First-principles data

PBEsol predicts that hexagonal CuScSi (space group P-62m, No. 189) has an electronic DOS in a window of about ±0.2 eV centered on the Fermi energy of 0.193 states/eV per atom.